Computed values

r²SCAN+rVV10 gives a 6-atom Co cluster on bare TiN(100) (lowest form found, unreacted with the surface) (remark: this method missed its lab check; the reference is hcp Co, though this method puts fcc lower) an excess energy per atom relative to the bulk metal of 1.34 eV.
GGA-PBEsol gives a 5-atom Ru cluster on α-cristobalite SiO2(101) with 4.9 NH2 per nm² (lowest form found, unreacted with the surface) (remark: the same calculation in r2SCAN+rVV10 missed its lab check; may include a change of the surface itself; a cluster changed between flat and heaped in this method; the surface is metastable, as it has a lower form) an excess energy per atom relative to the bulk metal of 3.24 eV and an Eb/n relative to isolated gas-phase atoms (positive = bound) of 4.53 eV.
rev-vdW-DF2 gives 4-atom Cu nucleus on H-terminated Si(111) (1 H per top Si) (lowest total energy among the structures sampled, no cluster-surface reaction) (remark: the same calculation in r2SCAN+rVV10 missed its lab check; rests on an intact structure that is metastable against reacting with the surface) an excess energy per atom relative to the bulk metal of 1.40 eV, an Eb/n relative to isolated gas-phase atoms (positive = bound) of 2.20 eV and a dissociation energy into adsorbed 2-atom and 2-atom clusters of 1.61 eV.
r²SCAN+rVV10 predicts that a 2-atom aluminum cluster on the bare (0001) face of β-Si₃N₄ (lowest total energy among the structures sampled, no cluster-surface reaction) (remark: this method missed its lab check; the surface is metastable, as it has a lower form) has an excess energy per atom relative to the bulk metal of -0.66 eV and an Eb/n relative to isolated gas-phase atoms (positive = bound) of 4.40 eV.
r²SCAN+rVV10 gives the clean Ta-terminated θ-TaN(0001) surface with an adsorbed Co_4 cluster (lowest total energy among the structures sampled, no cluster-surface reaction) (remark: this method missed its lab check; the program warned about an electronic state; the slab's magnetism may be an artefact; its magnetic state differs between methods; the reference is hcp Co, though this method puts fcc lower) an excess energy per atom relative to the bulk metal of 0.10 eV.
r²SCAN+rVV10 gives Mo_4 cluster on monolayer MoTe₂ (lowest total energy among the structures sampled, no cluster-surface reaction) (remark: this method missed its lab check) an excess energy per atom relative to the bulk metal of 3.25 eV and an Eb/n relative to isolated gas-phase atoms (positive = bound) of 2.73 eV.